At the r2SCAN+rVV10 level, BiScIrO6 [P312] shows a net magnetic moment μ of 0.00 μB/atom.
At the HSE06 hybrid DFT level, RuLaSiO5 [C2/c] shows a theoretical band-gap energy of 2.10 eV.
At the r2SCAN+rVV10 level, a (100)-oriented surface of Bi3CoCa8N3 [P4/mmm] shows a surface energy per unit area of 0.96 J/m^2.
According to revTPSS, Co3Y [R-3m] (remark: the magnetic order is undecided) has a net magnetic moment μ of 0.90 μB/atom. Experimentally, it has a saturation moment per atom of 0.38 μB (crystalline, average Co moment).
At the r2SCAN meta-GGA level, CoFe3Y4B4 [P-4m2] shows a theoretical band-gap energy of 0.00 eV.
According to r2SCAN meta-GGA, GeReO4 [C2/m] has an average volume per atom of 10.1 Å3/atom.
According to r2SCAN meta-GGA, MgSmBa2N3 [Cm] has an average volume per atom of 21.2 Å3/atom.
At the r2SCANh level, Sr8Se5S2 [I4/mmm] (remark: the crystal is unstable) shows a decomposition energy for Se(s) loss of 4.72 eV per Se atom.
At the r2SCAN meta-GGA level, TiV2In [Fm-3m] shows a bulk modulus B of 111 GPa.
At the HSE06 hybrid DFT level, VFe2O5 [Cc] shows a theoretical direct band gap of 2.72 eV, a density of 4.92 g/cc and an energy relative to competing phases of 18 meV/atom.
At the r2SCAN meta-GGA level, Co3NdCa [Cmc21] shows an average volume per atom of 18.9 Å3/atom.
According to r2SCAN meta-GGA, K5SiN3 [P21/m] has an average volume per atom of 33.5 Å3/atom.